DFT results

[r²SCAN] tetragonal MnAl₂Si (P4₂/mnm), (001) face, NSP calculation (remark: may be polar): γ_surf = 2.0 J/m^2
[r²SCAN] hexagonal ScHf (P6̄m2), (202̄3) face: γ_surf = 1.6 J/m^2
[r²SCAN] orthorhombic Rb₂PtO₂ (Immm), (112) face: γ_surf = 0.6 J/m^2
[r²SCAN] rhombohedral Y₃CrO₆ (R3̄), (213̄1) face (remark: may be polar): γ_surf = 1.4 J/m^2
[r²SCAN] CaCu2O2 (I41/amd), (100) surface (remark: may be polar): γ_surf = 1.0 J/m^2
[r2SCAN+rVV10] tetragonal Ba₂TaS₄ (I4/mmm), (001) face: γ_surf = 0.5 J/m^2
[r²SCAN] rhombohedral CaSc₃Ni₈ (R3m), (011̄5) face, NSP calculation: γ_surf = 1.8 J/m^2
[r²SCAN] monoclinic CuCdGaS₃ (Cm), (112̄) face: γ_surf = 0.5 J/m^2
[r²SCAN] tetragonal Ni₄Zn₃Ge (I4/mmm), (114) face, NSP calculation: γ_surf = 1.4 J/m^2
[r2SCAN+rVV10] monoclinic Sb₄Te₃Se₃ (Cm), (100) face: γ_surf = 0.2 J/m^2
[r2SCAN+rVV10] rhombohedral KLaTe₂ (R3̄m), (101̄4) face: γ_surf = 0.4 J/m^2
[r²SCAN] orthorhombic MnCoB (Fmmm), (111) face: γ_surf = 2.3 J/m^2